1. gas-phase reaction CH2CCHNH2 → CHCCHNH2 + H: a collision-limit estimate on CCSD(T)//PBE0-D3(BJ) with Lindemann falloff (remark: not checked against measurements) log10 of the upper-bound first-order rate constant (s⁻¹) at 300 °C under 100 Pa of N$_{2}$ -15.4
2. gas-phase reaction cyclo[C(CHCHO)CHCHCHCH] → cyclo[C(CHCO)CHCHCHCH] + H: a collision-limit estimate on ωB97M(2)//PBE0-D3(BJ) with Lindemann falloff (remark: not checked against measurements) log10 of the upper-bound first-order rate constant (s⁻¹) at 300 °C under 100 Pa of N$_{2}$ -11.4
3. gas-phase reaction NiCl2 → NiCl + Cl: a collision-limit estimate on CCSD(T)//PBE0-D3(BJ) with Lindemann falloff (remark: not checked against measurements; the program warned about an electronic state; a large T1 diagnostic) log10 of the upper-bound first-order rate constant (s⁻¹) at 300 °C under 100 Pa of N$_{2}$ -23.7